DFT results

compound & space group & system & functional & remark & (4+/3+) CTL above the VBM [eV] & (4+/3+) CTL below the CBM [eV] \\
\hline
YAG (yttrium aluminum garnet) & Ia3̄d, No. 230 & nitrogen-on-oxygen substitution & r2SCAN with HSE06 band edges & an unsure finite-size correction; the host's gap may be too narrow; this method missed its lab check & 1.39 & 4.87 \\